{"compound": "TiCoSi", "space_group": "P-62m", "system": "Au substituting for Si (next to 6 Co and 3 Ti), 1 in 9", "method": "PBEsol", "DOS within ~0.4 eV of EF [states/eV per atom]": 0.740}
{"compound": "Ra2ScPtO6", "space_group": "#225", "method": "r2SCAN", "DOS within ~0.4 eV of EF [states/eV per atom]": 0.557}
{"compound": "La2RuNi3Si4", "space_group": "#115", "system": "Fe incorporated on the Ru sublattice, 1 in every 4 substituted", "method": "PBEsol", "DOS within ~0.4 eV of EF [states/eV per atom]": 0.536}
{"compound": "BaPdSi3", "space_group": "#107", "method": "HSE12s", "DOS within ~0.4 eV of EF [states/eV per atom]": 0.294}
{"compound": "Au7Cu2", "space_group": "P-62m", "system": "Hg substituting for Au (12-fold site), 1 in 21", "method": "r2SCAN", "DOS within ~0.4 eV of EF [states/eV per atom]": 0.289}
{"compound": "La3Rh9P2", "space_group": "#164", "method": "vdW-DF-cx", "DOS within ~0.4 eV of EF [states/eV per atom]": 0.621}
{"compound": "CaLa2SnN", "space_group": "#10", "system": "Mn incorporated on the Sn sublattice, 1 in every 6 substituted", "method": "r2SCAN", "DOS within ~0.4 eV of EF [states/eV per atom]": 0.432, "electron spin polarization in an energy window around EF [%]": -15.05, "total spin magnetic moment of the cell [μB]": 3.917, "largest single-site spin moment (m_max) [μB]": 4.828}
{"compound": "Ru2NiCuAl4", "space_group": "#8", "system": "Fe incorporated on the Ni sublattice, 1 in every 4 substituted", "method": "r2SCAN+rVV10", "DOS within ~0.4 eV of EF [states/eV per atom]": 0.362}
{"compound": "Ti2Ni2Cu2InAl", "space_group": "P-4m2", "method": "PBEsol", "DOS within ~0.4 eV of EF [states/eV per atom]": 0.518}
{"compound": "SrMg2Zn2In2", "space_group": "#166", "system": "neutral missing Zn atom, 49 atoms per supercell", "method": "PBEsol", "DOS within ~0.4 eV of EF [states/eV per atom]": 0.344}
{"compound": "YScZn6", "space_group": "#123", "system": "Au incorporated on the Zn sublattice (next to 2 Sc, 2 Y and 10 Zn), 1 in every 24 substituted", "method": "r2SCAN+SOC", "DOS within ~0.4 eV of EF [states/eV per atom]": 0.264}
{"compound": "YAuSi", "space_group": "#186", "system": "Zr incorporated on the Y sublattice, 1 in every 8 substituted", "method": "WC", "DOS within ~0.4 eV of EF [states/eV per atom]": 0.465}
{"compound": "rock-salt InAs", "space_group": "Fm-3m", "system": "Si substituting for As, 12.5% Si", "method": "HSE06", "DOS within ~0.4 eV of EF [states/eV per atom]": 0.429}
{"compound": "Sr2Mn3As2O2", "space_group": "#12", "system": "P incorporated on the As sublattice, 1 in every 8 substituted", "method": "HSE06", "remark": "doubtful: the cell isn't fully relaxed", "DOS within ~0.4 eV of EF [states/eV per atom]": 0.122, "electron spin polarization in an energy window around EF [%]": -30.27, "total spin magnetic moment of the cell [μB]": 58.86, "largest single-site spin moment (m_max) [μB]": 4.527}
{"compound": "TaWO4", "space_group": "#8", "system": "neutral W-on-Ta antisite defect, 36 atoms per supercell", "method": "rev-vdW-DF2", "DOS within ~0.4 eV of EF [states/eV per atom]": 0.263}
{"compound": "(11-20)-oriented SrRuGe3 surface", "space_group": "#194", "system": "9.2-Å-thick slab", "method": "PBEsol", "DOS within ~0.4 eV of EF [states/eV per atom]": 0.581}
{"compound": "ordered SrPd2P0.5Sb1.5", "space_group": "#115", "system": "Cd incorporated on the Sb sublattice (4-fold site), 1 in every 12 substituted", "method": "OFR2", "DOS within ~0.4 eV of EF [states/eV per atom]": 0.493}
{"compound": "Nb6Zn7", "space_group": "R-3m", "system": "W substituting for Nb (15-fold site), 1 in 24", "method": "HSE06", "DOS within ~0.4 eV of EF [states/eV per atom]": 0.416}
{"compound": "MgMnPt2", "space_group": "#123", "system": "Mo incorporated on the Mn sublattice, 1 in every 8 substituted", "method": "OFR2", "remark": "not the ground state", "DOS within ~0.4 eV of EF [states/eV per atom]": 0.409, "electron spin polarization in an energy window around EF [%]": 9.53, "total spin magnetic moment of the cell [μB]": 32.5, "largest single-site spin moment (m_max) [μB]": 3.991}
{"compound": "YbAg2Si2", "space_group": "#139", "method": "r2SCAN", "remark": "doubtful: the average over energy may be far from the value at the Fermi level itself, and can even change the other way", "DOS within ~0.4 eV of EF [states/eV per atom]": 2.320}
{"compound": "Au2Zn3Sn2", "space_group": "#194", "system": "Ga incorporated on the Au sublattice (11-fold site), 1 in every 12 substituted", "method": "optB88-vdW", "DOS within ~0.4 eV of EF [states/eV per atom]": 0.322}
{"compound": "ordered Mg0.75Zn0.25Ga", "space_group": "#2", "system": "neutral Ga-on-Zn antisite defect, 32 atoms per supercell", "method": "HSEsol", "DOS within ~0.4 eV of EF [states/eV per atom]": 0.311}
{"compound": "TiMoS4", "space_group": "#187", "method": "LDA", "remark": "doubtful: the average over energy may be far from the value at the Fermi level itself, and can even change the other way", "DOS within ~0.4 eV of EF [states/eV per atom]": 0.295}
{"compound": "TaNb2C2", "space_group": "#166", "system": "vanadium incorporated on the Nb sublattice, 1 in every 14 substituted", "method": "HISS", "DOS within ~0.4 eV of EF [states/eV per atom]": 0.295}